{"formula": "tetragonal CdPb6Se7", "sg": "#139", "case": "+1% (110) biaxial strain", "xc": "ωB97X", "remark": "doubtful: the k-mesh, or the interpolation on it, may be too coarse", "theoretical direct gap Eg,dir [eV]": 7.764}